Calculated properties

Nb3WO8 [Cmmm] | optB86b-vdW | density of electronic states g(E) within roughly 0.4 eV on either side of the Fermi level: 0.468 states/eV per atom
WRuO₄ [Cmmm], (010)-plane biaxial strain: -2% | GGA-PBE | cell length a: 6.681 Å | b: 6.964 Å | lattice parameter c: 2.774 Å | theoretical density: 8.979 g/cm^3 | average nearest-neighbour interatomic distance: 1.955 Å | d_min(O–first shell): 1.905 Å
ordered TiSeS₀.₅Te₀.₅ [P3m1], 2 GPa | PBE+D3(BJ) | cell length a: 3.408 Å | lattice parameter c: 12.25 Å | theoretical density: 5.568 g/cm^3 | average nearest-neighbour interatomic distance: 2.531 Å | d_min(S–first shell): 2.411 Å | longest S bond length in the first coordination shell: 2.411 Å
ordered PbZr₀.₅Hf₀.₅O₃ [R3m], uniaxial [0001] strain of +1.6%, laterally clamped | r²SCAN | hole conductivity effective mass (directional harmonic mean): 0.927 m_e | strain-induced change in total energy: 2.012 meV per atom | uniaxial stress σ (positive in tension): 3.150 GPa
GeSiCSn [R3m], -3% biaxial strain in the (0001) plane | GGA-PBE | theoretical E_g: 0.0 eV
ordered Hg₀.₈Zn₀.₂Se [I4̄m2] | PET-MAD-S 1.6 (machine-learned potential) | C44: 24.54 GPa
ZrSeN2S [I-4m2] | GGA-PBEsol | cell length a: 3.629 Å | lattice parameter c: 11.82 Å | theoretical density: 4.915 g/cm^3 | average nearest-neighbour interatomic distance: 2.102 Å
ordered In₀.₇₅Ga₀.₂₅Se [P3m1], -1.2% uniaxial deformation along [11̄00] | HSE06@PBE | theoretical E_g: 1.0 eV
ordered Cd₀.₅Zn₀.₅MoO₄ [P2], (100)-plane biaxial strain: -0.8% | GGA-PBE (remark: doubtful) | hole conductivity effective mass (directional harmonic mean): 1.098 m_e
Sr2TiRuO6 [P4/mmm] | DFT-LDA | average volume per atom: 12 Å³/atom
Fe₃Ni₄ [C2/m], (100)-plane biaxial strain: -2% | GGA-PBE | density of electronic states g(E) within roughly 0.2 eV on either side of the Fermi level: 0.959 states/eV per atom | spin polarization P close to the Fermi level: -64.47 % | max. atomic spin moment m_s: 2.633 μ_B | strain-induced change in total energy: 8.514 meV per atom | mean in-plane stress σ_∥ (positive = tensile): -6.373 GPa
TiRuO₄ [P2₁/c] | GGA-PBE | cell length a: 4.901 Å | b: 4.880 Å | lattice parameter c: 4.922 Å | theoretical density: 6.009 g/cm^3 | average nearest-neighbour interatomic distance: 1.986 Å | ∠(a, c) of the conventional cell: 91.26 deg